First-principles data

According to r²SCAN+rVV10, Ag2GeHgTe4 [I-4] has a bulk modulus B_0 of 46 GPa. At the r2SCAN level, In2N3Y [P-3m1] shows a mean atomic volume of 13.3 Å3/atom.